We ran hybrid DFT (HSE06) on the point defect Zn_Si in zinc blende SiGe (an ordered alloy, charge -1, spin 1/2, about Cs symmetry, nucleus: Zn with 4 Ge at 2.38 to 2.50 Å, part of the defect, 2.5 Å from the atom with the most spin) (remark: probably depends on the cell's size) and found that its eQV_zz/h (⁶⁷Zn) is 25.2 MHz, its η is 0.03, its Voronoi spin population of the atom is 0.093 electrons, its atomic s spin population ρ_s (PAW sphere) is -0.001 electrons, its N_p↑ − N_p↓ in the atom's PAW sphere is 0.042 electrons and its d-projected spin magnetization within the atom's PAW sphere is 0.008 electrons.
When the (Zn_Si–Na_i) defect complex in c-Si (charge 0, spin 1/2, about Cs symmetry, nucleus: Zn with 4 Si at 2.29 to 2.71 Å and 1 Na at 2.50 Å, part of the defect, 2.71 Å from the atom with the most spin) is calculated with hybrid DFT (HSE06) (remark: probably depends on the cell's size), the eQV_zz/h (⁶⁷Zn) is 40.5 MHz, the η is 0.60, the Voronoi spin population of the atom is 0.097 electrons, the atomic s spin population ρ_s (PAW sphere) is -0.001 electrons, the N_p↑ − N_p↓ in the atom's PAW sphere is 0.036 electrons and the d-projected spin magnetization within the atom's PAW sphere is 0.009 electrons.
We ran hybrid DFT (HSE06) on the (N_O–Zn_Ga) defect complex in beta-Ga2O3 (No. 12) (charge +3, spin 1/2, on the Ga site with 4 O at a mean 1.84 Å and the O site with 3 Ga at a mean 1.91 Å, about Cs symmetry, nucleus: Zn with 3 O at 1.85 to 1.92 Å, part of the defect, 2.35 Å from the atom with the most spin) and found that its eQV_zz/h (⁶⁷Zn) is 57.8 MHz, its η is 0.25, its Voronoi spin population of the atom is 0.020 electrons, its atomic s spin population ρ_s (PAW sphere) is -0.001 electrons, its N_p↑ − N_p↓ in the atom's PAW sphere is 0.006 electrons and its d-projected spin magnetization within the atom's PAW sphere is 0.011 electrons.
When the point defect Co_Ga in ZnGaInO4 (No. 10) (Ga and Zn ordered in rows, charge -1, spin 3/2, about Cs symmetry, nucleus: Zn with 4 O at 1.94 to 2.01 Å, 3.31 Å from the atom with the most spin, mean of 2 alike) is calculated with hybrid DFT (HSE06) (remark: the sign means little, as η is near 1), the eQV_zz/h (⁶⁷Zn) is -8.31 MHz and the η is 0.98.
We ran hybrid DFT (HSE06) on vanadium (V, which isn't a vacancy) on Zn's site in wurtzite ZnO (P63mc) (charge +1, spin 1, about C3v symmetry, nucleus: Zn with 4 O at 1.95 to 2.02 Å, 3.27 Å from the atom with the most spin, mean of 6 alike) and found that its eQV_zz/h (⁶⁷Zn) is 10.4 MHz, its η is 0.35, its Voronoi spin population of the atom is 0.003 electrons, its atomic s spin population ρ_s (PAW sphere) is 0.001 electrons and its N_p↑ − N_p↓ in the atom's PAW sphere is 0.001 electrons.
When the (Zn_Al–Cu_i) defect complex in alpha-Al2O3 (charge +1, spin 1/2, about C1 symmetry, nucleus: Zn with 6 O at 1.93 to 2.13 Å and 1 Cu at 2.18 Å, part of the defect, 2.18 Å from the atom with the most spin) is calculated with hybrid DFT (HSE06), the eQV_zz/h (⁶⁷Zn) is -2.50 MHz, the η is 0.43, the Voronoi spin population of the atom is -0.004 electrons, the atomic s spin population ρ_s (PAW sphere) is -0.002 electrons and the N_p↑ − N_p↓ in the atom's PAW sphere is -0.002 electrons.
We ran r²SCAN on HSE06 geometries on the (N_O–Zn_In) defect complex in bixbyite In2O3 (No. 206) (charge +1, spin 1/2, on the In site with 6 O at a mean 2.19 Å, about C1 symmetry, nucleus: Zn with 5 O at 2.02 to 2.15 Å, part of the defect, 2.34 Å from the atom with the most spin) and found that its eQV_zz/h (⁶⁷Zn) is 24.8 MHz and its Voronoi spin population of the atom is 0.017 electrons.
When Mg on Ga's site next to Zn on Ga's site in wurtzite GaN (P63mc) (charge 0, spin 1, about Cs symmetry, nucleus: Zn with 4 N at 1.97 to 2.08 Å, part of the defect, 2.08 Å from the atom with the most spin) is calculated with PBEsol on HSE06 geometries (remark: probably depends on the cell's size; not a gapped ground state in this method), the eQV_zz/h (⁶⁷Zn) is 15.6 MHz and the Voronoi spin population of the atom is 0.061 electrons.